Computed values

At the DFT-HSE06 level, interstitial O in a stack of amorphous Al2O3 between TaN(001) electrodes with 4.8 more O per nm² (3.3 Å inside the electrode from interface 1, 8.0×10¹³ per cm²) (remark: one site in one model) shows a Bader charge of the O atom of -1.31 e.